First-principles data

With r2SCAN+rVV10//rev-vdW-DF2, we obtain for BH2OC(CH3)(CHC(CH3)(O)) adsorbed on the Ru(10-11) surface (remark: the same calculation in rev-vdW-DF2 missed its lab check on binding energies; some starts fell apart, so it may be short-lived) a Gibbs free energy change on adsorption (harmonic) at 200 °C and 10 Pa of -2.12 eV, a Gibbs free energy change on adsorption (harmonic) at 300 °C and 10 Pa of -1.82 eV and a Gibbs free energy change on adsorption (harmonic) at 400 °C and 10 Pa of -1.52 eV. With r2SCAN with HSE06 band edges, we obtain for As_Al in monoclinic ordered Sc0.125Al0.875N in Cm (chemically ordered alloy, host site 2a with 4-fold N coordination, d_avg = 1.91 Å, in the growth limit that most favors the defect, μ_As = 0 eV and μ_Al = -2.23 eV vs. the elements) (remark: the host itself is unstable; the chemical potentials are unsure; an unsure finite-size correction; not checked against measurements) a formation energy at the VBM for charge state -3 of 17.46 eV and a formation energy at the VBM for charge state -4 of 22.72 eV. Calculations on 2H-WS2 (P63/mmc) with Cl on 6.25% of the S sites (2.3×10²¹ cm⁻³) (bulk layered crystal, periodic array of neutral dopants, at the undoped r2SCAN+rVV10 lattice, no spin-orbit coupling) with LAK on r2SCAN+rVV10 geometries (remark: not checked against measurements; dopant states pin the Fermi level, so the carrier count is an estimate) yield a net magnetic moment per dopant of 0.50 μ_B, a spin magnetic moment at the Cl site of 0.03 μ_B and a contribution of Cl's neighbours to the magnetic moment of 0.48 μ_B. With transition-state theory on r2SCAN+rVV10, we obtain for tetrakis(dimethylamido)zirconium adsorbed on pristine Co(0001) (A = 0.84 nm² per cell) (remark: crowded by its periodic images) an Arrhenius activation energy Ea,des for desorption of the intact molecule, T = 250 °C of 2.69 eV, a log10 of the attempt frequency for molecular desorption in s⁻¹ at 250 °C of 23.0, a log10 of the molecular desorption rate constant in s⁻¹ at 150 °C of -9.0, a log10 of the molecular desorption rate constant in s⁻¹ at 250 °C of -2.9, a log10 of the molecular desorption rate constant in s⁻¹ at 350 °C of 1.2 and a log10 of the molecular desorption rate constant in s⁻¹ at 450 °C of 4.2. With HSE06-D3(BJ)//r2SCAN+rVV10, we obtain for the etch step H2O2(g) → H2O (near the surface, with no covalent bond to it) + O (on a further Si and a further H), with the surface's Si-H parted (the first reaction of H2O2 near the Si-Si back bond of (*Si)Si(OH)3; once the site has reacted with 2 H2O) on H-terminated Si(111) (one H per surface Si atom) (simulation cell of 1.15 nm²) (remark: r2SCAN+rVV10 missed its lab check on barriers; another bond may react more easily) an activation barrier relative to the adsorbed reactants of 1.08 eV, a transition state energy ETS referenced to the free reactants of 0.51 eV and a reverse activation energy of 5.35 eV. With r2SCAN+rVV10, we obtain for a C atom (in C2H5Zn; bonded to 3 H and C) of the adsorbed product of the step O-H* + ZnEt2 → O-ZnEt* + C2H6 on hydroxylated anatase TiO2(001) surface (4.7 terminal OH/nm²) (surface coverage 0.78 nm⁻²) (remark: the real surface's full reconstruction is left out; the product may have lower forms) a C–H bond length of 1.09 Å, a r(C-C) of 1.53 Å and a vertical position with respect to the top non-H surface atom prior to adsorption of 3.0 Å. With rev-vdW-DF2, we obtain for the reaction Zn(C2H5)2* → Zn(C2H5)* + C2H5* on Ir(111) precovered with 11.6 F per nm² (1.03 nm² cell) (remark: this method missed its lab check on clean surfaces' barriers; a reactant or product has no intact minimum; further bonds break past the saddle; it binds differently on the clean surface) a ΔEa,app (covered − clean), with gas-phase reference states of -0.90 eV. Calculations on perovskite-type CaTiO3 ((111) film at +2% biaxial strain, space group Pc, pseudocubic axes a ≤ b ≤ c, single domain at 0 K and fixed strain) with LDA (remark: the same calculation in r2SCAN+rVV10 missed its lab check; the cell is polar, so this may be a frozen ferroelectric's response; r2SCAN+rVV10 overestimates undoped CaTiO3's permittivity) yield an out-of-plane dielectric constant between fields of ±1 MV/cm of 214, a through-thickness polarization induced by a 1 MV/cm field (polarity with the weaker response) of 17.48 μC cm⁻² and an out-of-plane energy storage density at 1 MV/cm (stiffer polarity) of 7.28 J/cm³. With B2GP-PLYP-D3(BJ)//ωB97X-D3(BJ), we obtain for the gas-phase dissociation CrO2(OH) → CrO(OH) + O (remark: not checked against measurements; the double hybrid and the other functionals disagree; spin-contaminated) a bond dissociation energy (BDE) at 0 K of 3.72 eV. Calculations on Pca2₁ Hf0.5Zr0.5O2 with 3.12% Ti on the cation sites (fully relaxed (zero stress), one Zr16Hf15TiO64 SQS realization, single ferroelectric domain, Voigt axes 1 ∥ long lattice vector and 3 ∥ P counted from fluorite) with r2SCAN+rVV10 (remark: not checked against measurements) yield a piezoelectric tensor component d33 of -2.5 pm/V, a piezoelectric tensor component d31 of -3.7 pm/V, a piezoelectric tensor component d32 of -2.6 pm/V, a piezoelectric tensor component d15 of -3.8 pm/V, a piezoelectric tensor component d24 of 7.5 pm/V and a substrate-clamped piezoelectric response d33,f along c of -4.32 pm/V. Calculations on the reaction C3H9Si* + H2 → C3H10Si + H* at a full inhibitor layer of hexamethyldisilazane (bound by SiMe3(NHSiMe3) + H* → SiC3H9* + SiC3H11N; 0.7 per nm²) on methylated amorphous SiO2 with 2.8 Si-CH3/nm² and 1.4 OH/nm² (model of SiOCH) (A = 1.45 nm² per cell) with r2SCAN+rVV10 (remark: one patch of a glass that a learned potential made; the slab may have a lower form) yield a H–O bond length of the newly formed bond in the product of 0.96 Å. With RPBE//rev-vdW-DF2, we obtain for the reaction H2* → 2 H* on Rh(111) (remark: it probably has a faster way to split) a forward activation barrier from the adsorbed reactant of 0.03 eV and an apparent activation barrier, referenced to the gas-phase reactant of -0.19 eV. Calculations on Mo diffusion by exchange with a vacancy in hexagonal osmium (Os) in P6_3/mmc (substitutional on the Os site, paired with V_Os) with r2SCAN yield a Bader charge of Mo in the lowest-energy configuration of 0.98 e, a μ(Mo) in the lowest-energy state of 0.0 μ_B, a ground-state relaxation volume of -2.7 Å^3 and a shortest Mo-Os distance in the lowest-energy state of 2.66 Å. Calculations on HCOOH(ads) → COOH(ads) + H(ads) on Mo(110) at a F precoverage of 7.1 nm⁻² (in-plane cell area 1.12 nm²) with RPBE//rev-vdW-DF2 (remark: the barrier may be too high, as the path starts above the reactants' lowest state; the layer rearranges into a higher form than its reference, and a lower one may exist; any barrier to entering the layer is left out) yield an apparent activation barrier, referenced to the gas-phase reactant of 0.41 eV. With r2SCAN, we obtain for Cr_Ga in CuAu-ordered Ga0.5Al0.5As in P-4m2 (ordered alloy) a local magnetic moment on the Cr atom in charge state -1, within its PAW sphere of 3.28 μ_B and a local magnetic moment on the Cr atom in charge state -2, within its PAW sphere of 3.54 μ_B. Calculations on polar Hf0.5Zr0.5O2 with Pca2_1 symmetry in bulk form (ordered alloy, at +1% biaxial strain in its (001) plane) with HSE06 on r2SCAN+rVV10 geometries (remark: not checked against measurements) yield a calculated band gap of 5.73 eV.